Simulation summary

Calculations on YLuSi2O7 in C2 with r²SCAN yield a hole effective mass m_h* harmonically averaged over directions of 2.548 m₀.
Calculations on Mg3Zn2O5 in C2/m ((001) biaxial strain, ε = -0.8%) with GGA-PBE (remark: doubtful) yield a hole effective mass m_h* harmonically averaged over directions of 0.999 m₀.
Calculations on Sn3TiS4Se4 in P-3m1 with vdW-DF yield a hole effective mass m_h* harmonically averaged over directions of 0.626 m₀.
Calculations on Cd2ZnS2Se in P3m1 ((0001) biaxial strain, ε = +0.75%) with GGA-PBE yield a hole effective mass m_h* harmonically averaged over directions of 0.322 m₀.
Calculations on HfSiC2 in P3m1 with LDA yield a hole effective mass m_h* harmonically averaged over directions of 1.056 m₀.
Calculations on Zn2HfSiO6 in R3 (at 4 GPa) with GGA-PBEsol (remark: doubtful) yield a hole effective mass m_h* harmonically averaged over directions of 2.908 m₀.
Calculations on Y2HfGeO7 in Cm (at 5 GPa) with r²SCAN+rVV10 (remark: doubtful) yield a hole effective mass m_h* harmonically averaged over directions of 6.700 m₀.
Calculations on anatase-type SnO2 with GGA-PBEsol (remark: doubtful) yield a hole effective mass m_h* harmonically averaged over directions of 3.865 m₀.
With GGA-PBE, we obtain for PbZnSeTe in P3m1 (keeping the PbCdSeTe lattice) a hole effective mass m_h* harmonically averaged over directions of 0.543 m₀.
With PBE+D3, we obtain for Rb2LuAgI6 in Fm-3m a hole effective mass m_h* harmonically averaged over directions of 0.476 m₀.
Calculations on Mg5SeTe4 in R3m with PBE+D3 yield a hole effective mass m_h* harmonically averaged over directions of 0.504 m₀.
With optB86b-vdW, we obtain for Ca4NSbBr2 in I-4m2 (at 2 GPa) (remark: doubtful) a hole effective mass m_h* harmonically averaged over directions of 0.867 m₀.
Calculations on Ge2CO6 in C222 with GGA-PBE (remark: doubtful) yield a hole effective mass m_h* harmonically averaged over directions of 3.111 m₀.
Calculations on ZrHfO4 in I-4m2 (keeping the ZrTiO4 lattice) with GGA-PBEsol (remark: doubtful) yield a hole effective mass m_h* harmonically averaged over directions of 1.011 m₀.
Calculations on 15R-ZnS in R3m (+2.25% shear strain between [11-20] and [1-100]) with mBJ yield a hole effective mass m_h* harmonically averaged over directions of 0.689 m₀. When unstrained ZnS (phase not stated) is measured, the hole mass is 0.57 m_e (average weighted mass).
With GGA-PBEsol, we obtain for NaAgF2 in P4/mmm (remark: doubtful: the gap is so narrow that the bands may be inverted) a hole effective mass m_h* harmonically averaged over directions of 1.248 m₀.